r²SCAN+U gives cubic Fe2Cd2O7 (space group Fd-3m) a formation energy from the elements of -1.13 eV atom⁻¹. r²SCAN+rVV10 gives orthorhombic Sn2CuAgSe4 (space group Fmm2) a formation energy from the elements of -0.27 eV atom⁻¹. r²SCAN+rVV10 predicts that rhombohedral K2AtCl (space group R-3m) has a formation energy from the elements of -1.86 eV atom⁻¹. r²SCAN+rVV10 predicts that rhombohedral CdHg3Cl8 (space group R-3m) has a formation energy from the elements of -0.97 eV atom⁻¹. r2SCAN meta-GGA predicts that cubic Zr5Mg24 (space group I-43m) has a formation energy from the elements of 0.04 eV atom⁻¹. r²SCAN+rVV10 gives C15H13Br2MnN3 (space group P-1) a formation energy from the elements of -0.13 eV atom⁻¹. r²SCAN+rVV10 predicts that monoclinic NpCu2Cl6 (space group P21/c) has a formation energy from the elements of -1.52 eV atom⁻¹. r2SCAN meta-GGA predicts that tetragonal GaMoNbTi (space group P4mm) has a formation energy from the elements of -0.35 eV atom⁻¹. r²SCAN+U+rVV10 gives trigonal IrNiTlCl6 (space group P312) a formation energy from the elements of -0.88 eV atom⁻¹. r2SCAN meta-GGA gives monoclinic NpCa2Rb3O6 (space group C2/m) a formation energy from the elements of -2.68 eV atom⁻¹. r²SCAN+rVV10 predicts that triclinic C15H11BrN2O (space group P-1) has a formation energy from the elements of -0.08 eV atom⁻¹. r2SCAN meta-GGA predicts that rhombohedral Ir3CoNa4S8 (space group R-3m) has a formation energy from the elements of -0.84 eV atom⁻¹. r²SCAN+rVV10 predicts that BaLa4Te5 (space group C2/m) has a formation energy from the elements of -1.87 eV atom⁻¹. r²SCAN+rVV10 gives tetragonal Zn3La4Sb8 (space group I-42m) a formation energy from the elements of -0.89 eV atom⁻¹. r2SCAN meta-GGA gives tetragonal SnIn6Mg (space group P4/mmm) a formation energy from the elements of 0.00 eV atom⁻¹. r²SCAN+rVV10 predicts that triclinic C28H26N4NiS4 (space group P-1) has a formation energy from the elements of -0.01 eV atom⁻¹. r²SCAN+rVV10 predicts that monoclinic BiErK2Se4 (space group P2/m) has a formation energy from the elements of -1.49 eV atom⁻¹. r2SCAN meta-GGA gives NiPt8Ga2 (space group C2/m) a formation energy from the elements of -0.29 eV atom⁻¹. r²SCAN+rVV10 predicts that rhombohedral NpIn2TlBr6 (space group R3) has a formation energy from the elements of -1.20 eV atom⁻¹. r2SCAN meta-GGA gives tetragonal BiInCa4 (space group P4/mmm) a formation energy from the elements of -0.68 eV atom⁻¹. r2SCAN meta-GGA gives tetragonal PdRh2La4 (space group I-42d) a formation energy from the elements of -0.76 eV atom⁻¹. r2SCAN meta-GGA predicts that monoclinic Al3AgBa2 (space group Cm) has a formation energy from the elements of -0.25 eV atom⁻¹. r2SCAN meta-GGA gives tetragonal Fe2Nb3 (space group P4/mmm) a formation energy from the elements of 0.07 eV atom⁻¹. r2SCAN meta-GGA gives orthorhombic Zn2CoY (space group Cmcm) a formation energy from the elements of -0.22 eV atom⁻¹.